Calculations on tetragonal CoZn₆Pd (P4/mmm, No. 123) (under 5 GPa pressure) with r2SCAN meta-GGA yield a volume strain ε_V of -3.317 %.
Calculations on tetragonal Gd₂MoO₆ (I4̄2m, No. 121) (under 12 GPa pressure) with GGA-PBEsol yield a volume strain ε_V of -7.675 %.
Calculations on Sn3Ge2Si3 (P3m1) (at 3 GPa) with r2SCAN meta-GGA yield a volume strain ε_V of -4.316 %.
Calculations on tetragonal Hf₃Mn₂Ag (P4/mmm, No. 123) (under 5 GPa pressure) with r2SCAN meta-GGA yield a volume strain ε_V of -3.142 %.